Within LAK ΔSCF on r2SCAN geometries, an O atom (neighbours Ga at 1.83 Å (which has 4 O), Zn at 1.96 Å (4 O), In at 2.06 Å (5 O)) in reduced-density amorphous InGaZnO4 (ρ = 5.53 g cm⁻³) (defect-free, quenched sample 4) (remark: not checked against measurements; a learned potential made the glass) is found to have a ΔEB(O 1s) with respect to the pristine-film O average of -0.26 eV.
the deposition of TiSi2(s) from TiI4(g) and 8 SiH3Cl(g), releasing 4 SiCl2(g), 2 SiI2(g) and 12 H2(g) was studied in CCSD(T) with measured sublimation enthalpies and rev-vdW-DF2's formation energy of the solid, where its reaction enthalpy ΔH at T = 298 K equals 7.95 eV.
Within HSE06 + a hydrogenic model with r2SCAN's band mass, a Be_Ge center in diamond-cubic Ge (remark: an unsure finite-size correction; spin-orbit coupling matters here, and is left out; this method missed its lab check) is found to have an ε(0/1-) − Ev of 0.01 eV, an Ec − ε(0/1-) of 0.75 eV, an ε(1-/2-) − Ev of 0.05 eV and an Ec − ε(1-/2-) of 0.71 eV. In the lab, Ge (Fd-3m) shows a defect level above the valence band of 0.06 eV (for Be, acceptor) and a defect level above the valence band of 0.0245 eV (for Be, double acceptor, first level).
the gas-phase dissociation IrCl2Br → IrCl2 + Br was studied in CCSD(T)//ωB97X-D3(BJ) (remark: not checked against measurements), where its bond cleavage energy at 0 K equals 1.97 eV.
The reaction [C2H5O]* + HfCp(NMe2)3 → NMe2* + [C2H5O]Hf(C5H5)(NMe2)2 (HfCp(NMe2)3 = (cyclopentadienyl)tris(dimethylamido)hafnium) at a full inhibitor layer of ethanol (bound by EtOH → C2H5O* + ½ H2; 6.7 per nm²), less one molecule per cell, on bare W(110) surface (1.48 nm² cell, gas at 10 Pa) was studied in transition-state theory on optB88-vdW//r2SCAN+rVV10 (remark: not checked against measurements; a structure isn't fully relaxed; from a constrained structure, not a true saddle; its electronic state is in doubt; the reference layer relaxed to a lower form; with estimated vibrations), where its log10 of the rate constant from the adsorbed state in s⁻¹ at 250 °C equals -32.0.
Within hybrid DFT (HSE06), Si on Al's site next to interstitial H in alpha-Al2O3 (R-3c) (charge -1, spin 1/2, about C3 symmetry, nucleus: Si with 1 H at 1.41 Å and 3 O at 1.80 Å, part of the defect and with the most spin) (remark: the isotropic part lacks core polarization) is found to have an eigenvalue of A(²⁹Si) closest to zero of -2110 MHz, an intermediate-magnitude principal value of the ²⁹Si hyperfine tensor of -2110 MHz and a largest-magnitude principal value of the ²⁹Si hyperfine tensor of -2271 MHz.
Within r2SCAN-D4//ωB97X-D3(BJ), the gas-phase dissociation GaFCl → GaF + Cl (remark: not checked against measurements) is found to have a bond cleavage energy at 0 K of 2.08 eV.
Within rev-vdW-DF2, a layer of N* adatoms on Si-terminated TiSi(210) (axis convention b < c < a) (0.97 nm² cell) (remark: the surface itself rearranges; lies above a mixture of thinner and denser layers in rev-vdW-DF2; may be far too high, as forms that rebuild the surface were set aside) is found to have a WF at 12.3 per nm² of 5.18 eV and an average net Bader charge on each adsorbate at 12.3 nm^-2 of -1.79 e.
Within r2SCAN+rVV10//rev-vdW-DF2, the reaction MoO2I2* → MoOI2* + O* on Si-terminated hexagonal MoSi2(10-11) (remark: the same calculation in rev-vdW-DF2 missed its lab check; it probably has a faster way to split) is found to have an energy barrier for the surface reaction from the adsorbed initial state of 0.78 eV and an apparent activation energy relative to the gas-phase reactant of -3.29 eV.
The O_N–V_N pair in β-Si3N4 (charge 0, C1 but nearly Cs symmetry, atom: the defect's O, with 2 Si as neighbours) was studied in DFT (r2SCAN), where its largest principal self-force constant with all other atoms frozen equals 40.4 eV/Å², its self-force constant along the middle principal axis with the rest of the lattice frozen equals 17.4 eV/Å² and its on-site force constant along the softest direction (all other atoms fixed) equals 7.28 eV/Å².
wurtzite Al0.67Sc0.33N with Be on 8.33% of the cation sites and O on 8.33% of the anion sites (stress-free, one quasi-random Al28Sc16Be4N44O4 cell, lowest unconstrained path found for polarization reversal in 48 formula units) was studied in DFT-LDA (remark: not checked against measurements), where its switching barrier Eb equals 41.9 meV per formula unit.
The reaction O-HfCl3* + N2H4 → O-HfCl2(NHNH2)* + HCl (co-reactant's ligand exchange; following O-H* + HfCl4 → O-HfCl3* + HCl; the grafted Hf is bonded to one O and one OH of the surface) on α-cristobalite SiO2(101) with 4.9 single silanols per nm² (1.63 nm² cell) was studied in r2SCAN+rVV10 (remark: the saddle may be that of another motion), where its Bader net atomic charge on the reacting O atom, transition state equals -1.47 e, its Bader net atomic charge on the reacting Hf atom, transition state equals 2.50 e, its Bader net atomic charge on the reacting Cl atom, transition state equals -0.47 e and its Bader net atomic charge on the reacting N atom, transition state equals -0.93 e.
Within r2SCAN+rVV10, Cd-doped polar orthorhombic Hf0.5Zr0.5O2 (Pca2₁) with Cd on 6.25% of cation sites and charge-compensating vacancies on 3.12% of O sites (stress-free, one quasi-random Hf15Zr15Cd2O62 cell, uniform polarization reversal through the tetragonal structure) (remark: not checked against measurements) is found to have a switching barrier Eb of 47.1 meV per formula unit, an E_reversed − E_initial (dopants fixed in place) of 31.4 meV per formula unit and a Ps = ΔP/2 along the c axis of 45.3 μC cm⁻².
Within DFT (r2SCAN), rock salt-type GaN:Yb (25% of cations) (stress-free, one quasi-random Ga36Yb12N48 cell) (remark: not checked against measurements) is found to have an a lattice parameter of 4.427 angstrom.
a Si dangling bond (backed by two O and one Si) near the interface of SiO2 on Si(001) (model 2) (0.9 Å into the amorphous SiO2 from interface 1, total charge 0, reaction: Si• + H2O → Si-OH + H) was studied in hybrid DFT (HSE06) (remark: one path at one site in one model; the bonds that change differ from those named; not checked against measurements), where its activation energy of the reverse reaction equals 0.65 eV.
Within ωB97M-V//ωB97X-D3(BJ), the gas-phase dissociative electron attachment e⁻ + AlMe2(iBu) → AlMe2⁻ + iBu (remark: not checked against measurements) is found to have a thermodynamic energy threshold E_thr at 0 K of 2.54 eV.